r2SCAN+SOC gives Cd_Mg in tetragonal CaMg2Au2 (I4/mmm, tetragonal) (substituted fraction x = 1/10) a density of states within about 0.4 eV of the Fermi level of 0.407 states/eV per atom.
MACE-MPA-0 (machine-learned potential) gives orthorhombic Pt6AuCu5 (Immm, orthorhombic) a shear modulus (Hill average) of 55.44 GPa, a Young's modulus (Hill average) of 150.2 GPa, a Poisson's ratio (Hill average) of 0.355, a longitudinal speed of sound in a polycrystal of 3.897 km/s, a transverse speed of sound in a polycrystal of 1.848 km/s and an elastic Debye temperature of 254.6 K.
GGA-PBEsol predicts that the (11-20) surface of MgCdSSe (P3m1) (10.4 Å film) has a computed smallest direct gap of 2.167 eV.
GGA-PBEsol predicts that v_In^{0} in monoclinic Rb2TlInO4 (P2/m, monoclinic) (32 atoms/cell) has a net spin moment of the cell of 3 μB and a largest spin moment on one atom of 0.273 μB.
r²SCAN predicts that orthorhombic ZrPdSn (Pnma, orthorhombic) has a density of states within about 0.4 eV of the Fermi level of 0.632 states/eV per atom.
r²SCAN predicts that a (001) slab of orthorhombic LaPtAl (Pnma, orthorhombic) (7.8 Å slab) (remark: doubtful: it includes the strain energy of another functional's geometry) has a surface energy of 1.3 J/m2.
r²SCAN gives S substituting for P in In4N2PAs (P-42m) (1 in 4) a lattice constant a of 5.491 Å, a lattice constant c of 5.530 Å, a mean distance from the doped site to its 4 nearest neighbours of 2.591 Å and a change in volume per atom of 0.217 %.
TASK predicts that a (001) slab of orthorhombic SrMgGe3 (Cmcm, orthorhombic) (4.0 Å slab) (remark: doubtful) has a density of states within about 0.2 eV of the Fermi level of 0.365 states/eV per atom.
HSE gives W_Pt^{0} in orthorhombic WCoPt (Imm2, orthorhombic) (27 atoms/cell) a density of states within about 0.4 eV of the Fermi level of 0.518 states/eV per atom.
r2SCAN+rVV10 predicts that Ca_Tl (4-fold site) in monoclinic Tl4ZrS4 (C2/m, monoclinic) (substituted fraction x = 1/12) has a substitution energy of -1.9 eV.
r²SCAN predicts that v_O^{0} (1-fold site) in natisite-type Na2TiGeO5 (supercell size: 36 atoms, reference: pure elements) has a defect formation energy of 6.2 eV.
r²SCAN predicts that Ba2TiSnO6 (Fm-3m) has a computed band gap of 3.4 eV.